Computed values

formula & space group & system & lab value & method & remark & result \\
\hline
CaNa$_4$CS & P$\bar{6}$m2 & - & - & PBEsol+D3 & doubtful & DOS within ~0.2 eV of E$_F$ 0.123 states/eV per atom \\
NiFe & R$\bar{3}$m & at the lattice parameters of FePd & unstrained Fe0.5Ni0.5 (alloy, Fm-3m): ordered moment = 2.54 μB (single crystal, for Fe, 300 K, disordered, neutron scattering) & DFT-LDA & - & DOS within ~0.2 eV of E$_F$ 1.371 states/eV per atom; mean Fermi speed 2.683 10⁵ m/s; spin polarization near E$_F$ -73.91 %; maximum site-projected spin moment 2.868 μB \\
Nb$_4$AsP$_3$ & C2 & (010) biaxial strain, ε = -1% & - & DFT (PBEsol) & doubtful & DOS within ~0.2 eV of E$_F$ 0.126 states/eV per atom \\
CuGaRbN$_2$ & P$\bar{4}$m2 & at the lattice parameters of RbScCuN$_2$ & - & DFT-LDA & - & DOS within ~0.2 eV of E$_F$ 0.539 states/eV per atom \\
Sr2TiRuO6 & P4/mmm & at 10 GPa & - & r2SCAN meta-GGA & doubtful & DOS within ~0.2 eV of E$_F$ 0.133 states/eV per atom; spin polarization near E$_F$ -81.32 % \\
HgPbSSe & Pmm2 & - & - & DFT (PBE) & doubtful & DOS within ~0.2 eV of E$_F$ 0.103 states/eV per atom \\
KFeHf2O6 & Pmmm & - & - & DFT (PBEsol) & - & DOS within ~0.2 eV of E$_F$ 0.311 states/eV per atom; spin polarization near E$_F$ -66.43 %; maximum site-projected spin moment 3.125 μB \\
NbP & P-6m2 & -2.25% biaxial strain in the (10-10) plane & - & optB88-vdW & - & DOS within ~0.2 eV of E$_F$ 0.354 states/eV per atom; mean Fermi speed 3.229 10⁵ m/s; energy relative to the unstrained structure 17.51 meV per atom; half-trace of the in-plane stress tensor (compression negative) -7.757 GPa \\